{"formula": "SrRuNiO6", "sg": "P312", "case": "(11-20) surface, 5.0 Å film", "xc": "HSE06", "ionization potential [eV]": 7.37}
{"formula": "Sc2CS", "sg": "P63/mmc", "case": "(11-20) surface, 3.4 Å film", "xc": "N12", "ionization potential [eV]": 4.01}
{"formula": "FrKI2", "sg": "R-3m", "case": "(10-10) surface, 12.0 Å film", "xc": "PBEsol", "ionization potential [eV]": 4.52}
{"formula": "ZnSiO3", "sg": "Pnc2", "case": "(010) surface, 10.8 Å film", "xc": "r²SCAN", "ionization potential [eV]": 7.03}
{"formula": "indium gallium arsenide (InGaAs2)", "case": "(110) film, about 8 Å thick, with Sb for the outermost As", "xc": "LDA", "ionization potential [eV]": 4.56}
{"formula": "Cd5SSe3Te", "sg": "R3m", "case": "(11-20) surface, 4.3 Å film", "xc": "HSE06", "ionization potential [eV]": 6.23}
{"formula": "alpha-LiAlSi2O6", "case": "(001) surface, 7.4 Å film", "xc": "r2SCAN+D3(BJ)", "ionization potential [eV]": 6.47}
{"formula": "anti-CdCl2-type Cs2O", "sg": "R-3m", "case": "(11-20) surface, 10.3 Å film", "xc": "PBE0@PBE", "ionization potential [eV]": 3.69}
{"formula": "CuGa2AsTe2", "sg": "I-4m2", "case": "(100) surface, 8.3 Å film", "xc": "HSE12s", "ionization potential [eV]": 4.55}
{"formula": "cadmium mercury telluride (Cd2HgTe3)", "sg": "Pmn21", "case": "(100) surface, 4.6 Å film", "xc": "HISS", "ionization potential [eV]": 5.95}
{"formula": "cadmium mercury sulfide (Cd2HgS3)", "sg": "Cmc21", "case": "(010) surface, 3.6 Å film", "xc": "TM", "ionization potential [eV]": 5.62}
{"formula": "cesium potassium chromium bromide (Cs2KCrBr6)", "sg": "Fm-3m", "case": "(110) surface, 15.7 Å film", "xc": "r2SCAN+rVV10", "ionization potential [eV]": 6.08}
{"formula": "Mo3S2Se4", "case": "neutral Se vacancy (VSe) (site 1 of 4) in a sheet, 27-atom cell", "xc": "PBEsol", "remark": "doubtful", "ionization potential [eV]": 5.41}
{"formula": "thallium indium iodide (Tl3In2I5)", "sg": "C2/m", "case": "(110) surface, 9.2 Å film", "xc": "HISS", "ionization potential [eV]": 5.76}
{"formula": "YGe2NbO6", "sg": "Amm2", "case": "(010) surface, 9.3 Å film", "xc": "HSE06", "ionization potential [eV]": 6.88}
{"formula": "titanium selenide (TiSe2)", "sg": "Fd-3m", "case": "(001) surface, 5.0 Å film", "xc": "HSE06", "ionization potential [eV]": 6.04}
{"formula": "InAl2NAs2", "sg": "P3m1", "case": "(11-20) surface, 3.9 Å film", "xc": "LDA", "ionization potential [eV]": 5.46}
{"formula": "strontium lead tin oxide (Sr2PbSnO6)", "sg": "P21/c", "case": "(010) surface, 5.9 Å film", "xc": "HISS", "ionization potential [eV]": 6.70}
{"formula": "La2GeI2", "sg": "R-3m", "case": "sheet, 1 layer", "xc": "rev-vdW-DF2", "ionization potential [eV]": 5.01}
{"formula": "PbSnSTe", "sg": "P21/m", "case": "(010) surface, 6.5 Å film", "xc": "TASK", "ionization potential [eV]": 4.37}
{"formula": "mercury lead oxide (HgPbO3)", "sg": "R-3", "case": "(11-20) surface, 5.8 Å film", "xc": "PBEsol", "ionization potential [eV]": 6.80}
{"formula": "Ga2TeSe", "sg": "C2/m", "case": "sheet, 2 layers", "xc": "HSE12", "ionization potential [eV]": 5.77}
{"formula": "beta-KBH4", "case": "(100) surface, 11.6 Å film", "xc": "r²SCAN", "ionization potential [eV]": 6.74}
{"formula": "LiBeN", "sg": "P21/c", "case": "(001) surface, 9.4 Å film", "xc": "HISS", "ionization potential [eV]": 6.07}